DFT results

With ωB97X-D3(BJ), we obtain for the product complex of the gas-phase ligand exchange Cu(dmap)2 + BCl3 → Cu(dmap)Cl + BCl2OCH(CH2N(CH3)2)(CH3) (doublet; dmap: 1-dimethylamino-2-propoxide) a B-O distance (bond that the reaction forms) of 1.43 Å and a B-O Mayer bond order (bond that the reaction forms) of 1.73. With ωB97X-D3(BJ), we obtain for the reactant complex of the gas-phase ligand exchange TaH3(CH3O)2 + BH3 → TaH4(CH3O) + BH2OCH3 (singlet) a B-O distance (bond that the reaction forms) of 3.23 Å and a B-O Mayer bond order (bond that the reaction forms) of 0.00.